With r²SCAN, we obtain for Fe4CoRh (P3m1) a shear modulus μ of 106 GPa and a Young's modulus of 271 GPa.
Calculations on Li₄CoGa₂ (R3̄m) (nonmagnetic calculation) with r²SCAN yield a shear modulus μ of 30.4 GPa and a Young's modulus of 73.3 GPa.